Computed values

In experiments on Ta0.20W0.80 (alloy, A2 (bcc), Im-3m), the Debye temperature is 354 K (calorimetric, low-temperature limit). In experiments on Ta0.2W0.8 (alloy, Im-3m), the Young's modulus is 321 GPa (polycrystal, powder metallurgy, read from smoothed curve). At the EAM (force field) level, orthorhombic TaW4 (Fmmm) shows a shear modulus (Hill average) of 133.7 GPa, a Young's modulus (Hill average) of 346.5 GPa, a Poisson's ratio (Hill average) of 0.296, a longitudinal speed of sound in a polycrystal of 4.955 km/s, a transverse speed of sound in a polycrystal of 2.668 km/s and an elastic Debye temperature of 350.5 K.
In the lab, SiO2 (low-quartz, P3121) shows a formation enthalpy of -910.6 kJ/mol (298 K). According to GGA-PBE, tetragonal silicon dioxide (SiO2) (I4_1/amd) has a formation energy of -2.5 eV per atom.
At the GGA-PBE level, trigonal Ge2PbSn3 (P3m1) shows a volume of 34 Å³ per atom.
According to GGA-PBEsol, post-perovskite sodium magnesium fluoride has a calculated band gap of 6.7 eV.
According to PBE+D3(BJ), orthorhombic MoSe8W3 (Pmm2) (-2% isotropic strain within the (010) plane) has a calculated band gap of 0.9 eV.
At the rev-vdW-DF2 level, monoclinic ruthenium(VIII) oxide (RuO4) (C2/c) (under uniaxial strain of +1.6% in the [001] direction, other dimensions fixed) shows a mean electron effective mass of 2.53 electron masses.
At the GGA-PBEsol level, rhombohedral BiLiO6Zr2 (R3) shows a volume of 13 Å³ per atom.
Experimentally, GaN (wurtzite, P63mc) has a band gap of 3.42 eV (300 K). At the GW (G0W0@PBE) level, GaN (P-6m2) shows a calculated band gap of 2.2 eV.
At the GFN1-xTB (tight binding) level, Sn2Si7C (P1) (+2.4% biaxial strain in the (001) plane) shows an energy relative to the unstrained cell of 6.066 meV/atom and a mean in-plane stress, positive in tension of 1.631 GPa.
At the PBE+U level, BaP2Cr2O8 (P1) shows a formation energy of -2.8 eV per atom.
At the r²SCAN level, orthorhombic tantalum(V) nitride (Ta3N5) (Imm2) (+1.5% isotropic strain within the (001) plane) (remark: doubtful) shows a mean electron effective mass of 0.51 electron masses.
At the r²SCAN level, trigonal Ge2PbSi (P3m1) shows a density of states within about 0.2 eV of the Fermi level of 0.159 states/eV per atom.